Simulation summary

- cobalt incorporated on the ruthenium sublattice at the Σ5 (210) symmetric tilt grain boundary about [001] in CsCl-type RuAl, segregant areal density 0.84 nm^-2: DFT (LDA) cobalt solute magnetic moment 1.05 μ_B
- Co at the Al site of the Σ11 (113) symmetric tilt grain boundary about [1-10] in L1₂ Al3Sc, segregant areal density 1.81 nm^-2: DFT-PBEsol (remark: the solute's site lies off the boundary plane; the functionals differ on the solute's moment) cobalt solute magnetic moment 0.50 μ_B